GaAlPSb [No. 156]
functional: DFT-LDA
remark: doubtful: the gap is so narrow that the bands may be inverted
directionally averaged hole effective mass (harmonic mean): 0.153 m_e

nickel disilicide [No. 225]
functional: optPBE-vdW
remark: without LO-TO splitting
ω_max(Γ): 300 cm-1

WPtS3Se [No. 156]
functional: RPA@r2SCAN
ΔEf: -0.4 eV per atom

Hf3ZrN [No. 221]
functional: MACE-MPA-0 (machine-learned potential)
compression modulus: 144 GPa

YScAg2Ge2 [No. 156]
functional: HSE12s+SOC
mean atomic volume: 20 Å3/atom

Ta4Pd5Au [No. 65]
functional: HSE12
theoretical band gap Eg: 0.0 eV

ordered Ba0.5Sr0.25Ca0.25 [No. 35]
functional: rev-vdW-DF2
ΔEf: 0.0 eV per atom

LiIBr2 [No. 166]
functional: HSE06 hybrid DFT
theoretical band gap Eg: 1.7 eV

Na2SrCdCl6 [No. 225]
functional: r2SCAN meta-GGA
remark: doubtful
directionally averaged hole effective mass (harmonic mean): 1.945 m_e

BaHfP2 [C2/m]
functional: r2SCAN meta-GGA
lattice parameter a: 6.873 Å
unit-cell parameter b: 3.966 Å
cell length c: 7.570 Å
ρ: 6.379 g/cm3
average nearest-neighbour interatomic distance: 2.809 Å
average nearest-neighbor distance around Hf (CN = 6): 2.687 Å

TiRhCu2 [No. 139]
functional: HISS+SOC
theoretical band gap Eg: 0.0 eV

MgAg2SiS4 [No. 31]
functional: PET-OMAD-S (machine-learned potential)
compression modulus: 61 GPa